Computed values

Q: What does optB88-vdW//rev-vdW-DF2 give for SiH2I2 adsorbed on Si-terminated IrSi(011) (axes b < a < c) precovered with 7.6 Si per nm² (1.57 nm² cell) (remark: the same calculation in rev-vdW-DF2 missed its lab check on clean surfaces)?
A: The energy of adsorption (negative = exothermic) is -0.69 eV.

Q: What does rev-vdW-DF2//r2SCAN+rVV10 give for the reaction O-SiH(NMe2)2* + OH → O-SiH(NMe2)(NMeCH2)* + H2O (hydrogen abstraction by a radical; following O-H* + SiH(NMe2)3 → O-SiH(NMe2)2* + HNMe2; the grafted Si is bonded to one O of the surface) on (101)-oriented alpha-cristobalite SiO2 with a silanol number of 4.9 OH/nm2 (all single silanols) (A_cell = 1.63 nm²) (remark: not checked against measurements; no saddle was found; the barrier from the intact adsorbed state is unknown)?
A: The overall Ea (max. rise from any state to a later state, incl. desorption) is 0.73 eV.

Q: What does DD-r2SCAN give for a La dopant on a Zr site (La_Zr) in ordered Hf0.5Zr0.5O2 in Pc (net magnetization 2 μB (q = +1), 1 μB (q = 0)) (remark: the same atoms are lower as another defect; the host itself traps this carrier about as well)?
A: The ε(1+/0) − Ev is 0.91 eV and the Ec − ε(1+/0) is 5.42 eV.

Task: estimate the DFT (r2SCAN) result for cleavage on the (101) plane of Ti2N in P42/mnm (anti-rutile-type structure, cut between atomic planes 1.05 Å apart, with Ti outermost on both sides) (remark: r2SCAN probably overstates the clean faces' magnetism).
Answer: unrelaxed separation energy at an opening displacement of 0.15 Å 0.186 J m-2, unrelaxed separation energy at an opening displacement of 0.3 Å 0.616 J m-2, unrelaxed separation energy at an opening displacement of 0.45 Å 1.161 J m-2, unrelaxed separation energy at an opening displacement of 0.53 Å 1.467 J m-2, unrelaxed separation energy at an opening displacement of 0.6 Å 1.736 J m-2 and unrelaxed separation energy at an opening displacement of 0.8 Å 2.468 J m-2

Q: What does r2SCAN+rVV10//rev-vdW-DF2 give for cyclo[C(CH3)CH(SiI2)CHCHCH]* → cyclo[C(CH3)CH(SiI)CHCHCH]* + I* on the Sc/Si-terminated ScSi(010) surface (axes c < a < b) (remark: not checked against measurements; an adsorbate has partly split)?
A: The reaction energy for separately adsorbed reactants and products is -0.15 eV.

Q: What does DFT (r2SCAN) give for N hopping between interstitial positions in pentatitanium trisilicide in P63/mcm (at the highest-energy transition state for diffusion along [001], N coordinated by 3 Ti)?
A: The lower local-mode energy ħω_⊥ of nitrogen transverse to the path (frozen host) is 72 meV and the higher N vibrational frequency ħω normal to the jump path in a rigid host lattice is 72 meV.

Task: estimate the binary-encounter-Bethe (BEB) theory on G0W0 levels//ωB97X-D3(BJ) result for gaseous B2(OH)4 (name: tetrahydroxydiboron) (remark: this method missed its lab check).
Answer: maximum total electron-impact ionization cross section 11.2 Å²

Task: estimate the DFT (r2SCAN) result for F on O's site in amorphous In-Ga-Zn oxide (In:Ga:Zn = 1:3:6) (charge +1, as a fluoride ion, with F bonded to Zn at 1.98 Å, Zn at 2.00 Å, In at 2.56 Å) (remark: a learned potential made the glass; a lower form of another sort isn't counted).
Answer: largest harmonic vibrational wavenumber with only the defect atoms free to move 422 cm⁻¹ and atoms-in-molecules (AIM) charge on that fluorine atom -0.80 e